First-principles data

## Zr4InC3 (P63/mmc)
r²SCAN results
volume per atom: 15.8 Å^3/atom

## NaB₁₃C₂ (No. 74)
r²SCAN results
volume per atom: 7.8 Å^3/atom

## K₃Y₂Zr₄Co₄Bi₅Se₂ (No. 160)
r2SCAN+rVV10 results
volume per atom: 27.4 Å^3/atom

## AcAlF₆ (No. 148)
r²SCAN results
volume per atom: 12.1 Å^3/atom